ScTiRh$_{4}$Ge$_{4}$ [Cmmm] by PET-OMAD-S (machine-learned potential) -> shear sound speed (polycrystalline) 2.185 km s⁻¹, θ$_{D}$ from elastic constants 292.0 K
TlLaTe$_{2}$ [R3m] by PBEsol -> conduction-band effective mass 0.57 m_0
KAuO$_{2}$ [C2/m] by r²SCAN+rVV10 -> threshold energy for strong absorption (10 per micrometer) 3.234 eV, reflectance R at λ = 589 nm 15.99 %, real part of the complex refractive index at 589 nm 2.332, imaginary part of the refractive index at 589 nm 0.035, real part of the complex refractive index at 193 nm 2.019, imaginary part of the refractive index at 193 nm 1.172
InGaSbP [P4/nmm], keeping the InGaSbAs lattice by HSE06 -> calculated VBM–CBM gap 0.00 eV
Pt$_{2}$AuAg$_{3}$ [P4/mmm], pressurized to 3 GPa by LDA -> calculated VBM–CBM gap 0.00 eV
ZrAlZn [I4mm] by r2SCAN -> wavenumber of the lowest-lying optical phonon at the Brillouin zone centre (negative if imaginary) 147.7 cm-1
Y5RuAl4 [P4/mmm] by HSEsol -> density of states N(E) averaged over approximately E$_{F}$ ± 0.2 eV 0.265 states/eV per atom
HfPdAgIn [F$\bar{4}$3m] by r2SCAN -> λ$_{e}$-ph 0.396, electron mean free path λ (300 K) 6.107 nm
ordered Ta$_{0.5}$Nb$_{0.5}$W [C2/m] by PBEsol+DMFT -> maximum PM-phase persistent d-shell moment 0.080 μ_B, max. instantaneous d moment 1.707 μ_B, m*/m$_{band}$ 1.024
Cs$_{2}$LiInF$_{6}$ [P$\bar{3}$m1], under +2.25% shear between [11$\bar{2}$0] and [0001] by PBEsol -> strain energy 0.107 meV/atom, tangential stress 0.084 GPa
Be$_{3}$ZnSe$_{4}$ [P$\bar{4}$3m], pressurized to 2.5 GPa by r2SCAN -> calculated VBM–CBM gap 3.11 eV
VRh$_{2}$Ni [P4/mmm] by r²SCAN+rVV10 -> volume 12.5 Å3/atom
Ti$_{4}$Mo$_{3}$Ir [Pmmm] by r2SCAN -> λ$_{e}$-ph 0.974, electron mean free path λ (300 K) 2.825 nm
SbRh3 [Pm-3m] by rVV10 -> density of states N(E) averaged over approximately E$_{F}$ ± 0.2 eV 0.591 states/eV per atom, mean Fermi velocity ⟨v$_{F}$⟩ 3.141 10⁵ m/s
MgAg$_{2}$GeS$_{4}$ [I$\bar{4}$2m] by r2SCAN -> wavenumber of the lowest-lying optical phonon at the Brillouin zone centre (negative if imaginary) 49.64 cm-1
K$_{2}$NaBi [P6$_{3}$/mmc], (0001) biaxial strain, ε$_{∥}$ = -3%, ε$_{⊥}$ = 0 by r²SCANh -> calculated smallest direct gap 0.746 eV
CaAs$_{2}$N$_{4}$ [Cc] by PBEsol -> ε(0) 11.0
2H-YCuO$_{2}$, pressurized to 2.5 GPa by SCAN+rVV10 -> calculated smallest direct gap 3.034 eV
Ag2ICl [P4/mmm] by PBEsol (remark: doubtful: the cell and its end members may not have kept one structure) -> mixing energy relative to AgCl and AgI in the Fm$\bar{3}$m structure 21.04 meV/atom
V2CO [I41/amd], on the lattice of Ti2CO by HISS -> calculated VBM–CBM gap 0.00 eV
TaNiAl [Imma] by PET-OMat-S (machine-learned potential) (remark: without LO-TO splitting) -> highest-frequency Γ mode without LO–TO splitting 508 cm-1
ZnHg6Te7 [R3m] by HISS -> calculated VBM–CBM gap 0.44 eV
InBiCl$_{6}$ [P312] by mBJ -> conduction-band effective mass 1.92 m_0
PbSi$_{3}$ [Fmm2], keeping the SnSi$_{3}$ lattice by HSE06 (remark: doubtful) -> calculated smallest direct gap 0.591 eV
LiVCoAl [F$\bar{4}$3m], +2.4% biaxial strain parallel to (001) by r2SCAN (remark: without LO-TO splitting) -> highest-frequency Γ mode without LO–TO splitting 521 cm-1
CuHg2InSe4 [I-4], +1% biaxial strain in the (001) plane, other dimensions held by r2SCAN (remark: without LO-TO splitting) -> highest-frequency Γ mode without LO–TO splitting 202 cm-1
Na$_{3}$CuAgAuC$_{6}$ [Cm] by optB88-vdW -> volume 17.8 Å3/atom
Ba$_{2}$H$_{2}$BrI [P4mm] by r²SCAN+D3(BJ) -> formation energy from the elements -1.69 eV atom⁻¹
FeAlF$_{5}$ [Immm] by MN15 -> calculated VBM–CBM gap 6.88 eV
CdHgZn2S4 [R3m], -4.5% uniaxial strain along [11-20] by DD-r²SCANH -> calculated VBM–CBM gap 1.84 eV
ordered MnS$_{0.25}$Se$_{0.75}$ [Cm], keeping the Zn$_{4}$SSe$_{3}$ lattice by r2SCAN -> mean NN distance 2.395 Å, average of the 4 shortest interatomic distances from the Mn site 2.424 Å
Ag3LuBr6 [R3] by HSE06 -> calculated smallest direct gap 3.345 eV